Crystal  Symmetry  Case  Method  Result
tetragonal Ru3P2  P-4m2  -  r²SCAN  ρ 8.71 g/cc; energy relative to the most stable decomposition products 230 meV per atom; crystal binding energy relative to isolated atoms 5.45 eV/atom; density of states at the Fermi energy 0.75 per eV per atom
cubic Pb2K2O3  I213  -  r2SCAN+rVV10  elastic shear modulus 17 GPa; tensile modulus 43 GPa
monoclinic K2GeTe4  P21/c  -  r2SCAN+rVV10  elongation ratio of the Wulff shape 1.4; equilibrium morphology flatness 1.583; dominant facet family's share of the equilibrium crystal shape (ECS) area 37 %; weighted surface energy γ̄ (Wulff shape) 0.24 J/m^2; ΔEf (5 nm particle) -0.578 eV/atom; sphericity of the Wulff shape 0.86
tetragonal CuTi2Sb3  P-4m2  (110)-oriented surface  r2SCAN+rVV10  E_surf 0.87 J/m^2